Calculated properties

Formula  System  Method  Remark  Log10 of the Eyring rate per bond in s⁻¹ (80 °C, in pure water)  Log10 of the Eyring rate per bond in s⁻¹ (160 °C, in pure water)
neutral Zr–O bond hydrolysis in Zr(OH)₂F–OZr(OH)₃ (ZrO₂ cluster model) in water  model with 3 extra explicit waters, bond hydrolysis in pure water  PBE0-D3(BJ)/SMD//B3LYP-D4  this method missed its lab check; the change with temperature is unreliable; the metal has fewer neighbors than in many solids, so may react far more easily than its film; the metal may hold too few waters; ωB97M-V's barriers on metals are below measured ones; forms with a further bridge, which can be much lower, were left out  5.9  7.0